Simulation summary

HfTa<sub>2</sub>ZrSi<sub>4</sub> (space group Pmm2), biaxially strained by -1% in the (001) plane; r2SCAN meta-GGA; first-shell Si bond distance (max.) 3.076 angstrom; (001) out-of-plane strain 1.620 %
ordered HgSe<sub>0.5</sub>Te<sub>0.5</sub> (space group R3m), uniaxially strained by +2% along [0001]; Stillinger-Weber (force field); volume 31 A^3/atom
ordered Sn<sub>0.75</sub>Ge<sub>0.25</sub>O<sub>2</sub> (space group P2); DFT (PBE); effective mass of electrons 0.13 m0
Pd<sub>2</sub>GeIn (space group C222), pressure: 2.5 GPa; SCAN; density of states within about 0.2 eV of the Fermi energy 0.467 states/eV per atom; average v<sub>F</sub> 6.015 10⁵ m/s
Sc<sub>2</sub>V<sub>2</sub>GeSi (space group P4mm), uniaxially strained by -2% along [100]; DFT-LDA; density of states within about 0.2 eV of the Fermi energy 1.092 states/eV per atom; largest on-site spin moment 0.000 μB
Al<sub>4</sub>PSbAs<sub>2</sub> (space group I-4), biaxially strained by +2.4% in the (001) plane; DFT (PBEsol); a-axis lattice constant 5.887 angstrom; lattice parameter c 11.18 angstrom; calculated density 3.517 g/cm3; mean NN distance 2.466 angstrom; minimum first-shell coordination distance d<sub>min</sub> of As 2.469 angstrom; first-shell As bond distance (max.) 2.510 angstrom
ordered SiAs<sub>0.5</sub>P<sub>0.5</sub>, ultrathin sheet; revTPSS (remark: doubtful); ionization potential (IP) 5.8 eV
WReS<sub>4</sub>, ultrathin sheet, uniaxially strained in-plane by -2%, normal to a shortest lattice vector; SevenNet-0 (machine-learned potential); E(ε) − E(0) 2.471 meV/atom; σ<sub>2D</sub> (uniaxial, tensile positive) -1.387 N/m
La3Ge2N3O4 (space group Immm); DFT (PBE); calculated density 7.098 g/cm3; mean NN distance 2.147 angstrom; a-axis lattice constant 3.797 angstrom; unit cell dimension b 3.882 angstrom; lattice parameter c 21.20 angstrom; average distance from the Ge site to its 6 nearest neighbors 2.012 angstrom
In4Al2B2Sb3As5 (space group C2); PET-OMAD-S+D3(BJ) (machine-learned potential); incompressibility 67 GPa
RhAl<sub>2</sub> (space group P4/mmm); revPBE; incompressibility 122 GPa
TiTe2, sheet; r2SCAN meta-GGA; E<sub>vac</sub> − E<sub>F</sub> 5.0 eV